MACE-MPA-0 (machine-learned potential) predicts that Hf1 O8 Ti3 (space group No. 8) (+2.4% biaxial strain in the (001) plane) (remark: doubtful) has a strain energy of 10.12 meV/atom and an average in-plane stress (tensile positive) of 4.957 GPa.
PBEsol predicts that Mg1 O2 Zn1 (space group No. 122) (+0.5% biaxial strain in the (100) plane) has a strain energy of 0.141 meV/atom and an average in-plane stress (tensile positive) of 0.450 GPa.
CHGNet 0.3.0 (machine-learned potential) predicts that Cd4 Hg1 Se5 (space group No. 119) (+1% biaxial strain in the (100) plane) has a strain energy of 0.699 meV/atom and an average in-plane stress (tensile positive) of 0.347 GPa.
MACE-MPA-0 (machine-learned potential) gives C1 N3 Ti4 (space group No. 12) (+1% biaxial strain in the (010) plane) a strain energy of 3.355 meV/atom and an average in-plane stress (tensile positive) of 5.476 GPa.
PET-OMat-S (machine-learned potential) predicts that Bi1 In1 Ni2 (space group No. 31) (+3.6% uniaxial strain along [010]) has a strain energy of 3.285 meV/atom and a σ (uniaxial, tension positive) of 1.516 GPa.
SevenNet-0 (machine-learned potential) predicts that wurtzite cadmium telluride (-1% uniaxial strain along [1-100]) has a strain energy of 0.314 meV/atom and a σ (uniaxial, tension positive) of -0.271 GPa.
RPBE gives perovskite KNiF3 (space group Pm-3m) (+0.8% biaxial strain in the (001) plane) (remark: doubtful) a strain energy of 0.760 meV/atom and an average in-plane stress (tensile positive) of 1.070 GPa.
MACE-MPA-0+D3(BJ) (machine-learned potential) gives O9 Pb3 Ti2 Zr1 (space group No. 6) (-1.5% uniaxial strain along [010]) a strain energy of 1.201 meV/atom and a σ (uniaxial, tension positive) of -1.807 GPa.